compound, system, method, remark, principal value of A(⁶⁹Ga) closest to zero [MHz], ⁶⁹Ga principal hyperfine coupling constant (second largest in magnitude) [MHz], principal value of A(⁶⁹Ga) with the greatest magnitude [MHz]
hexagonal GaN, "Ge_N center, charge 0, spin 1/2, about C1 symmetry, nucleus: Ga with 3 N at 1.95 Å and 1 Ge at 2.24 Å, 2.24 Å from the atom with the most spin", HSE06, the isotropic part lacks core polarization, -64.5, -66.7, -71.5